Calculated properties

r²SCAN gives an O atom (bonded to 2 Ga and 1 Zn; 2.46 Å from the defect) at an O vacancy (charge +2; the missing O was bonded to 1 In and 2 Zn; nearest metals Zn at 2.2 Å, In at 2.4 Å, Zn at 3.0 Å, Ga at 3.1 Å and Ga at 3.2 Å) in InGaZnO4 (amorphous, low density, 5.24 g/cm³) (remark: not checked against measurements; a learned potential made the glass; without the cell's charged background, about 0.2 eV higher per unit of positive charge; with the core hole its sign may differ) an initial-state O 1s binding energy relative to the average for oxygen in the defect-free film of 0.62 eV and an initial-state ΔBE(O 1s) vs. the same atom without the defect of 0.60 eV.